DFT results

V_O + H near the interface of a-Al2O3 on a-SiO2 (2.6 Å into the amorphous Al2O3 from interface 1) was studied in TASK (remark: one site in one model; a metastable level in HSE06; includes a wider rearrangement of the stack; an unsure charge correction; the same calculation in HSE06 missed its lab check), where its 0/-1 CTL referenced to the VBM of amorphous Al2O3 equals 3.86 eV.